First-principles data

| Compound | System | Functional | Remark | Energy of the transition state relative to the neutral dangling bond alone and HCl in the gas [eV] |
|---|---|---|---|---|
| Si_2O≡Si dangling bond near the Si(001)/HfSiO4 interface | 0.7 Å into the Si from interface 1, the upper (001) face of Si against HfSiO4, total charge 0, reaction: among the atoms of Si• + HCl, a step that breaks O-Hf and O-H and forms Si-H and Si-Cl | DFT-r2SCAN | one path at one site in one model; a more direct path may be much lower; not checked against measurements | 1.03 |